AgCu<sub>2</sub>GaTe<sub>4</sub> (space group I-42m) / MACE-MPA-0 (machine-learned potential) / formation energy from the elements: -0.18 eV/atom
Ba<sub>3</sub>Gd<sub>2</sub>Se<sub>6</sub> (space group I4/mmm) / MACE-MPA-0 (machine-learned potential) / formation energy from the elements: -1.87 eV/atom
Y<sub>2</sub>AuCu (space group Pmc2<sub>1</sub>) / r2SCAN+D3(BJ) / formation energy from the elements: -0.60 eV/atom
Sc<sub>2</sub>InS (space group P6<sub>3</sub>/mmc) / DFT-r2SCAN / formation energy from the elements: -1.34 eV/atom